We ran HSE06-D3(BJ)//r²SCAN+rVV10 on the reaction [C4H7O2]* + MoCl5 → Cl* + [C4H7O2]MoCl4 at a full inhibitor layer of butanoic acid (bound by nPrCOOH + NH2* → C4H7O2* + NH3; 4.3 per nm²) on NH2/NH-terminated amorphous Si3N4 (4.3 NH2/nm², 4.3 NH/nm²) (1.16 nm² surface unit cell) (remark: not checked against measurements; a structure isn't fully relaxed; from a constrained structure, not a true saddle; its edge-sharing tetrahedra may be unusually reactive; one patch of a glass that a learned potential made; other bonds change too; the slab has a lower form) and found that its ΔETS (vs. separated reactants) is 3.70 eV.

When the reaction Hf(NMe2)4 → Hf(NMe2)3* + NMe2* (Hf(NMe2)4 = tetrakis(dimethylamido)hafnium) at a full inhibitor layer of 1,3-dimethylimidazol-2-ylidene (bound by IMe → C5H7N2* + ½ H2; 3.4 per nm²) on bare (110) face of tungsten (1.48 nm² surface unit cell) is calculated with optB88-vdW//r²SCAN+rVV10 (remark: not checked against measurements), the ΔETS (vs. separated reactants) is 1.95 eV, the activation energy Ea referenced to the adsorbed state is 2.83 eV, the shift of the transition-state energy by the inhibitor, inhibited less uninhibited surface, each at its best site is 4.92 eV and the reaction energy with the products still adsorbed, referenced to the separated reactants is 1.54 eV.

We ran r²SCAN+rVV10 on the reaction O-H* + HfCpCl3 → O-Hf(C5H5)Cl2* + HCl (HfCpCl3 = trichloro(cyclopentadienyl)hafnium) at a full inhibitor layer of bis(dimethylamino)dimethylsilane (bound by SiMe2(NMe2)2 + H* → SiC4H12N* + C2H7N; 2.1 per nm²) on amorphous SiO2 with 4.1 OH/nm² (1.45 nm² surface unit cell) (remark: not checked against measurements; one patch of a glass that a learned potential made; the slab has a lower form) and found that its ΔETS (vs. separated reactants) is 0.28 eV, its activation energy Ea referenced to the adsorbed state is 1.04 eV, its shift of the transition-state energy by the inhibitor, inhibited less uninhibited surface, each at its best site is 0.69 eV, its reaction energy with the products still adsorbed, referenced to the separated reactants is 0.27 eV and its energy of the separated products relative to the separated reactants is 0.46 eV.

We ran r²SCAN+rVV10 on the reaction [C2H3O2]* + AlMe3 → Me* + [C2H3O2]AlMe2* (AlMe3 = trimethylaluminium) at a full inhibitor layer of acetic acid (bound by AcOH → C2H3O2* + ½ H2; 7.6 per nm²) on bare Ru(0001) (1.57 nm² cell) (remark: not checked against measurements) and found that its ΔETS (vs. separated reactants) is 0.72 eV and its activation energy Ea referenced to the adsorbed state is 1.55 eV.